Calculated properties

Within DFT (r2SCAN), LaY2Sn (space group P4/mmm) is found to have a nearest-neighbour La–Y distance of 3.46 angstrom and a nearest-neighbour Y–Sn distance of 3.46 angstrom.
Within DFT (r2SCAN), ordered BaGa0.5Al3.5 (space group P-4m2) is found to have a NN Al–Al separation of 2.70 angstrom, a nearest-neighbour Ga–Al distance of 2.70 angstrom and a nearest-neighbour Ba–Al distance of 3.50 angstrom.